Calculated properties

r2SCAN+U predicts that KBe2MoF8 [R-3] has a mean atomic volume of 12.9 Å³/atom.